1. SnGeSi14 in P-42m, neutral Li interstitial, 32-atom cell, from the pure elements: r2SCAN (remark: doubtful: it includes the strain energy of another functional's geometry) ΔEf 0.19 eV